| Compound | Symmetry | Theory | Static permittivity |
|---|---|---|---|
| AlO4RbSi | Pna21 | DFT (r2SCAN) | 7.2 |
| In2MnO4 | Fd-3m | r2SCAN+U and HSE06 | 9.8 |
| ordered In0.25Al0.75P | P-43m | DFT (r2SCAN) | 10.2 |
| Cr2Se4V | C2/m | r2SCAN and HSE06 | 12.5 |
| As2CaMn2 | P-3m1 | r2SCAN and HSE06 | 13.5 |
| CuLiO2 | C2/m | DFT (r2SCAN) | 13.5 |
| arsenopyrite-type rhodium diphosphide | - | DFT (r2SCAN) | 25.1 |
| F6Ge2Sn | C2/c | r2SCAN and r2SCAN+rVV10 | 17.0 |
| AgIn2PSe2 | I-4m2 | r2SCAN and r2SCAN+rVV10 | 12.0 |
| BaCrF5 | P212121 | r2SCAN+U and HSE06 | 8.3 |
| CuK6O8Si2 | P-1 | r2SCAN and HSE06 | 6.6 |
| Ge2O3 | R-3 | r2SCAN and r2SCAN+rVV10 | 10.0 |
| Ba2BrH3 | P-3m1 | DFT (r2SCAN) | 10.6 |
| GeH2K3NO3 | P-1 | DFT (r2SCAN) | 6.7 |
| MgRuF6 | P-31c | r2SCAN and HSE06 | 5.2 |
| Sr2BiInO6 | P21/c | DFT (r2SCAN) | 17.1 |